{"formula": "Mn3CaBr8", "sg": "R-3m", "xc": "r2SCAN+U+rVV10", "quadrupole coupling size (Mn) [MHz]": 6.29, "highest NQR line (Mn) [MHz]": 1.71}